compound; case; method; remark; transition level above valence band of β-Ga2O3 (+2/+1) [eV]
N on O's site with added H near the interface of amorphous Al2O3 on β-Ga2O3(-201); distance into β-Ga2O3 from interface 1: 3.3 Å; TASK; "one site in one model; a metastable level in HSE06; the passivant doesn't stay bonded at the defect; the same calculation in HSE06 missed its lab check"; 0.58